Computed values

When the reaction Ga* + F* + CH4(g) → Ga(CH3)* + HF(g) at a top Ga atom (originally bonded to 5 F) on GaF₃(011̄2) at its fivefold site (2.01 nm² surface cell) is calculated with rev-vdW-DF2//r²SCAN+rVV10 (remark: not checked against measurements; a state may be metastable), the reaction energy of the ligand uptake step is 1.39 eV.
We ran r²SCAN+rVV10 on the reaction Hf* + F* + CF3COOH(g) → Hf(CF3COO)* + HF(g) at a top Hf atom (originally bonded to 6 F) on HfF₄(100) surface (1.52 nm² surface cell) (remark: not checked against measurements) and found that its reaction energy of the ligand uptake step is -0.16 eV.
We ran rev-vdW-DF2//r²SCAN+rVV10 on the reaction AlI* + F* + HI(g) → AlI2* + HF(g) at a top Al atom (originally bonded to 4 F and 2 O) on amorphous-phase AlOF (restructured surface, 1.39 nm² supercell) (remark: not checked against measurements; a state may be metastable; one site of one small amorphous model) and found that its reaction energy of the ligand uptake step is 0.78 eV.
We ran rev-vdW-DF2//r²SCAN+rVV10 on the reaction SnCl* + F* + SiCl4(g) → SnCl2* + SiFCl3(g) at a top Sn atom (originally bonded to 6 F) on SnF₄(001) surface (1.65 nm² surface cell) (remark: not checked against measurements; a state may be metastable) and found that its reaction energy of the ligand uptake step is -0.16 eV.